Simulation summary

We ran r2SCAN with HSE06 band edges on B on N's site in Mg3BN3 [P4/mmm] (site 2g at 0 0 0.33, in the growth that favours it most) (remark: further charges may be stable) and found that its formation energy with Fermi level at valence band top (charge -1) is 3.76 eV and its formation energy with Fermi level at valence band top (charge -2) is 4.51 eV.
We ran r2SCAN with HSE06 band edges on Ir vacancy in MgTiIrAl [F-43m] (in the growth that favours it most) and found that its formation energy with Fermi level at valence band top (charge -3) is 7.26 eV.